Computed values

When gamma-TiAl in No. 123 is calculated with MEAM (force field), the min. optical phonon freq. at Γ (imag. as negative) is 233.6 cm^-1.
When the scandium aluminum nitride Sc$_{2}$AlN$_{3}$ in No. 71 (+6.75% shear strain between [001] and [100]) is calculated with PET-OMAD-S (machine-learned potential), the min. optical phonon freq. at Γ (imag. as negative) is 110.7 cm^-1.
When FeSb in P63/mmc is calculated with MACE-MPA-0 (machine-learned potential), the min. optical phonon freq. at Γ (imag. as negative) is 103.1 cm^-1.
We ran DFT (r2SCAN) on hcp Mg (at 2 GPa) and found that its min. optical phonon freq. at Γ (imag. as negative) is 140.9 cm^-1.
We ran MACE-MPA-0 (machine-learned potential) on the ruthenium cobalt nickel silicide RuCoNiSi$_{6}$ in No. 156 and found that its min. optical phonon freq. at Γ (imag. as negative) is 71.96 cm^-1.
When TiCuAl$_{2}$ intermetallic in No. 123 is calculated with EAM (force field) (remark: doubtful: it relaxed to a cell whose proportions differ from the given one's by over 8%), the min. optical phonon freq. at Γ (imag. as negative) is 138.4 cm^-1.
We ran DFT (PBE) on the yttrium gallium nitride Y$_{2}$GaN$_{3}$ in No. 139 and found that its min. optical phonon freq. at Γ (imag. as negative) is -232.8 cm^-1.
When the yttrium scandium indium nitride YSc$_{2}$InN$_{4}$ in No. 99 (-0.75% biaxial strain in the (001) plane) is calculated with DFT (PBEsol), the min. optical phonon freq. at Γ (imag. as negative) is 108.4 cm^-1.